## Mn2FeAl3 (P4/mmm)
GGA-PBEsol results
density of states within about 0.2 eV of the Fermi level: 0.731 states/eV per atom
spin polarisation near the Fermi level: -44.57 %
shear modulus (Hill average): 96.97 GPa
Young's modulus (Hill average): 243.4 GPa
elastic constant C11: 280.2 GPa
elastic constant C12: 95.07 GPa

## ScZr3 (Pmm2), constrained to the YZr3 lattice
r²SCAN results
remark: doubtful: the average over energy may be far from the value at the Fermi level itself, and can even change the other way
density of states within about 0.2 eV of the Fermi level: 0.903 states/eV per atom
mean Fermi velocity: 2.603 10⁵ m/s

## SrCu2Ge2 (I4/mmm)
SG4 results
density of states within about 0.2 eV of the Fermi level: 0.314 states/eV per atom

## TaNb2MoP4 (Pmm2)
DFT-LDA results
density of states within about 0.2 eV of the Fermi level: 0.332 states/eV per atom

## LaAg4Ga2 (I4/mmm)
WC results
density of states within about 0.2 eV of the Fermi level: 0.403 states/eV per atom

## ZrPd3Au2 (Cmmm), (001) biaxial strain, ε = -2%
DFT-LDA results
density of states within about 0.2 eV of the Fermi level: 0.372 states/eV per atom

## Sc2RhPt (P4/mmm)
r²SCAN-L results
density of states within about 0.2 eV of the Fermi level: 0.531 states/eV per atom
mean Fermi velocity: 5.512 10⁵ m/s

## V2Al (Fmmm)
r²SCAN+SOC results
density of states within about 0.2 eV of the Fermi level: 0.781 states/eV per atom
mean Fermi velocity: 3.310 10⁵ m/s

## SnCd3SSe3 (R3m), at a pressure of 0.5 GPa
LAK results
density of states within about 0.2 eV of the Fermi level: 0.081 states/eV per atom

## RhSn2 (I4/mcm), constrained to the CoSn2 lattice
HSE results
density of states within about 0.2 eV of the Fermi level: 0.253 states/eV per atom

## iron(II) sulfide (P4/nmm), +1% uniaxial deformation along [100]
HSE06+D3(BJ) results
density of states within about 0.2 eV of the Fermi level: 0.279 states/eV per atom
mean Fermi velocity: 4.907 10⁵ m/s
energy relative to the unstrained cell: 0.391 meV/atom
uniaxial stress, positive in tension: 0.629 GPa

## IrPdCuGa (F-43m), +1% biaxial strain in the (001) plane
WC results
density of states within about 0.2 eV of the Fermi level: 0.357 states/eV per atom
mean Fermi velocity: 5.597 10⁵ m/s

## YB2 (I4/mmm)
GGA-PBEsol results
density of states within about 0.2 eV of the Fermi level: 0.565 states/eV per atom
mean Fermi velocity: 5.352 10⁵ m/s

## V3IrPt2 (C2/m)
HSE results
density of states within about 0.2 eV of the Fermi level: 0.539 states/eV per atom

## As2STeSe (P2/m), on the lattice of Sb2STeSe
optB86b-vdW results
density of states within about 0.2 eV of the Fermi level: 0.224 states/eV per atom

## SnSeTe (C2/m)
rev-vdW-DF2 results
density of states within about 0.2 eV of the Fermi level: 0.438 states/eV per atom

## Hf2RuRh (Fm-3m), constrained to the Ti2RuRh lattice
WC results
density of states within about 0.2 eV of the Fermi level: 0.624 states/eV per atom
mean Fermi velocity: 4.695 10⁵ m/s

## Sc3Sb2 (R-3m), constrained to the Sc3Bi2 lattice
r²SCAN results
density of states within about 0.2 eV of the Fermi level: 0.978 states/eV per atom

## KAlO3 (P4mm)
HSE results
density of states within about 0.2 eV of the Fermi level: 0.914 states/eV per atom

## Ti2Rh (I4/mmm), (001) biaxial strain, ε = -2.4%
GGA-PBEsol results
remark: doubtful: the average over energy may be far from the value at the Fermi level itself, and can even change the other way
density of states within about 0.2 eV of the Fermi level: 0.438 states/eV per atom

## ordered InSb0.25P0.75 (Pm-3m), constrained to the In4SbAs3 lattice
LAK results
density of states within about 0.2 eV of the Fermi level: 0.625 states/eV per atom

## IrRhZnAl (F-43m), (110) plane strained biaxially by -2.4%, remaining dimensions unchanged
HSEsol+SOC results
density of states within about 0.2 eV of the Fermi level: 0.179 states/eV per atom
mean Fermi velocity: 11.99 10⁵ m/s
energy relative to the unstrained cell: 28.75 meV/atom
mean in-plane stress, positive in tension: -15.75 GPa

## Rh2AgCu3 (P4/mmm)
SOGGA11 results
density of states within about 0.2 eV of the Fermi level: 1.270 states/eV per atom
spin polarisation near the Fermi level: -14.19 %
largest spin moment on one atom: 0.322 μB

## TiV4AlC2 (P-6m2)
HSE results
density of states within about 0.2 eV of the Fermi level: 0.524 states/eV per atom

## Mo2RuNi (Pmm2)
DFT-LDA results
density of states within about 0.2 eV of the Fermi level: 1.027 states/eV per atom
mean Fermi velocity: 3.453 10⁵ m/s

## 2H-vanadium ditelluride (P6_3/mmc)
LDA (VWN) results
density of states within about 0.2 eV of the Fermi level: 0.597 states/eV per atom
spin polarisation near the Fermi level: -24.24 %
largest spin moment on one atom: 0.730 μB

## V3Ge (P4/mmm)
optPBE-vdW results
density of states within about 0.2 eV of the Fermi level: 1.036 states/eV per atom
mean Fermi velocity: 2.153 10⁵ m/s

## Tl4AsBi3 (P-43m)
PBEsol+D3 results
density of states within about 0.2 eV of the Fermi level: 0.240 states/eV per atom

## ZrHfNbN3 (P3m1), (0001) biaxial strain, ε = -1.5%
rev-vdW-DF2 results
density of states within about 0.2 eV of the Fermi level: 0.344 states/eV per atom
energy relative to the unstrained cell: 7.517 meV/atom
mean in-plane stress, positive in tension: -6.872 GPa

## CuSi (Immm), at a pressure of 5 GPa
r²SCAN+rVV10 results
density of states within about 0.2 eV of the Fermi level: 0.234 states/eV per atom
mean Fermi velocity: 8.496 10⁵ m/s

## CsCl-type CoFe, (111) plane strained biaxially by -3%, remaining dimensions unchanged
mTASK results
density of states within about 0.2 eV of the Fermi level: 0.213 states/eV per atom
mean Fermi velocity: 9.237 10⁵ m/s
spin polarisation near the Fermi level: 5.48 %
largest spin moment on one atom: 3.012 μB
experiment: unstrained CoFe (Pm-3m): ordered moment 2.9 μB (for Fe, ordered alloy, neutron diffraction and magnetometer)

## Mo3Ge (P4/mmm)
DFT-LDA results
density of states within about 0.2 eV of the Fermi level: 1.068 states/eV per atom
mean Fermi velocity: 3.807 10⁵ m/s